r2SCAN, from the optical spectrum predicts that Sc7SiS5 in Cmcm has an intraband plasma energy ħω_p of 2.36 eV.
r2SCAN, from the optical spectrum predicts that Ga6ON5 in P3m1, #156 has an intraband plasma energy ħω_p of 2.13 eV.
r2SCAN, from the optical spectrum predicts that Zr3Li2N4 in P-3m1, #164 has an intraband plasma energy ħω_p of 2.14 eV.
r2SCAN, from the optical spectrum predicts that NbZr4Mg3N8 in R-3m, #166 has an intraband plasma energy ħω_p of 4.59 eV.
r2SCAN, from the optical spectrum gives Ni3Ta2Si Laves phase an intraband plasma energy ħω_p of 3.42 eV.
r2SCAN, from the optical spectrum gives PtGe4 in Ccce an intraband plasma energy ħω_p of 2.84 eV.
r2SCAN, from the optical spectrum predicts that LaYB4C4 in P4/mbm has an intraband plasma energy ħω_p of 4.32 eV.
r2SCAN, from the optical spectrum predicts that Pt3La8Te5 in R-3m, #166 has an intraband plasma energy ħω_p of 2.17 eV.
r2SCAN, from the optical spectrum gives Mg2Au in P4/nmm an intraband plasma energy ħω_p of 7.21 eV.
r2SCAN, from the optical spectrum predicts that Sc7Nd6CaTe14 in R-3, #148 (wavelength: 633, thickness: 10) has an intraband plasma energy ħω_p of 2.35 eV.
r2SCAN+rVV10, from the optical spectrum predicts that Li3W2O7 in Cmc21 (wavelength: 633, thickness: 10) has an intraband plasma energy ħω_p of 2.61 eV.
r2SCAN, from the optical spectrum gives LaSrC4 in C2/m, #12 an intraband plasma energy ħω_p of 3.64 eV.